DFT results

Within r²SCAN, Ga replacing Ge or Si at the interface between Si0.5Ge0.5 and the Si(001) substrate (sheet concentration of 1.69×10¹⁴ atoms/cm²) (remark: the alloy is an ordered stand-in) is found to have an energy relative to the main interface site (in place of Si, in the second atomic layer of Si0.5Ge0.5) of 0.00 eV, an energy relative to the main interface site (in place of Ge, in the interior of Si0.5Ge0.5) of 0.00 eV and an energy relative to the main interface site (in place of Si, in the interior of Si0.5Ge0.5) of -0.06 eV.
an amorphous AlPO4 gate dielectric on SiGe3 was studied in r²SCAN (remark: a learned potential made the glass; this method failed its lab check), where its insulator density equals 2.137 g/cm³ and its insulator's optical permittivity equals 2.068.
Ba3In2O6 (001) [I4/mmm] with a CdS (10-10) [P63mc] overlayer was studied in r2SCAN+rVV10, where its work of separation equals 0.75 J/m², its shortest distance across equals 2.20 Å and its interface dipole equals 1.87 eV.
Within r2SCAN+rVV10, Fm-3m Au(100) on F-43m YNiBi(100) (remark: this method failed a lab check: work of separation) is found to have a work of separation of 2.36 J/m².
Within r2SCAN+rVV10, CdSe (11-20) [P63mc] with a Lu2O3 (100) [Ia-3] overlayer is found to have a work of separation of 1.10 J/m², a shortest distance across of 2.08 Å and an interface dipole of -1.36 eV.
VN deposited on O-terminated diamond (100) was studied in r²SCAN, where its interface energy equals -3.88 J/m².
In2O3 (110) [Ia-3] with a Bi12GeO20 (110) [I23] overlayer was studied in r2SCAN+rVV10, where its work of separation equals 1.32 J/m², its shortest distance across equals 2.10 Å and its interface dipole equals 0.09 eV.
NbB deposited on BAs (001) was studied in r²SCAN, where its interface energy equals 1.35 J/m².
Within r2SCAN+rVV10, BaMg2As2 (0001) [P-3m1] with a Ti2C (111) [Fd-3m] overlayer (remark: this method failed a lab check: work of separation) is found to have a work of separation of 2.06 J/m².
In on the shared Ge/Si sublattice at the interface of NiSi0.5Ge0.5(10-1) with Si0.5Ge0.5(111) (sheet concentration of 1.88×10¹⁴ atoms/cm²) was studied in HSE (remark: an idealized interface; the same calculation in r2SCAN failed its lab check), where its segregation energy (from the interior of Si0.5Ge0.5) equals -1.48 eV, its segregation energy (from the interior of NiSi0.5Ge0.5) equals -0.70 eV, its partition energy (inside NiSi0.5Ge0.5 less inside Si0.5Ge0.5) equals -0.78 eV and its shift of the electron barrier (doped less clean) equals 0.11 eV.
Within r2SCAN with HSE06 band edges, ErSi on Ge(110) (remark: 4f levels left out) is found to have an electron barrier of 0.44 eV and a hole barrier of 0.22 eV.
Within r2SCAN+rVV10 with HSE06 band edges, P63mc ZnO(10-10) on Pnma SrCaSn(100) is found to have a valence offset (film less substrate) of -2.80 eV and a conduction offset (film less substrate) of -0.90 eV.
Within r2SCAN+rVV10 with HSE06 band edges, MgF2 (100) [P42/mnm] deposited on MgV2O6 (001) [C2/m] is found to have a valence offset (film less substrate) of -2.63 eV and a conduction offset (film less substrate) of 3.02 eV.
Bi2Se3 (0001) [R-3m] deposited on KI (100) [Fm-3m] was studied in r2SCAN+rVV10 with HSE06 band edges, where its valence offset (film less substrate) equals 0.24 eV.
Within r2SCAN with HSE06 band edges, Ru2Si deposited on Si (100), with interfacial Ge (remark: this method failed its lab check) is found to have an electron barrier of 0.68 eV and a hole barrier of 0.44 eV.
Within r2SCAN+rVV10, MoO2 (001) [P42/mnm] with an Al2O3 (01-12) [R-3c] overlayer (remark: this method missed its lab check) is found to have a static permittivity of the film's bulk crystal along the normal of 9.78 and an electronic permittivity of the film's bulk crystal along the normal of 3.11.
the interface between Li (110) and HfC (110) was studied in r2SCAN+rVV10, where its spacing equals 2.01 Å.
Ta2AlC deposited on InGaAs2 (001) was studied in r²SCAN, where its interface energy equals 0.53 J/m².
P-6m2 TaN(10-11) on I4/mmm Th2N2Te(101) was studied in r2SCAN+rVV10, where its shortest distance across equals 2.01 Å and its interface dipole equals 2.86 eV.
Within r2SCAN+rVV10, ScAlN2 (010) [Pmc21] [wurtzite (10-10)] with a MnF2 (100) [P42/mnm] overlayer is found to have a work of separation of 2.50 J/m², a shortest distance across of 2.06 Å and an interface dipole of 2.27 eV.
Within r2SCAN+rVV10 with HSE06 band edges, BaB2Se6 (001) [Cmce] deposited on SiGe (110) [F-43m] is found to have a valence offset (film less substrate) of -1.47 eV and a conduction offset (film less substrate) of 0.11 eV.
an amorphous Be0.9Hf0.1O1.1 gate dielectric on Si was studied in r2SCAN with hybrid band edges (remark: a learned potential made the glass; this method failed its lab check), where its electron barrier equals 2.727 eV and its hole barrier equals 3.819 eV.
the TaSi2(10-10)/Si(001) interface was studied in r²SCAN (remark: an idealized interface; this method failed its lab check), where its electron barrier equals 0.43 eV and its hole barrier equals 0.35 eV.
Within r2SCAN+rVV10, the interface between Os (0001) and TaN-terminated ε-TaN-structured TaN (11−21) is found to have a work of separation of 3.52 J/m², a work of adhesion (at most twice the metal's surface energy) of 3.52 J/m², a contact angle of 92 degrees and a spacing of 2.30 Å.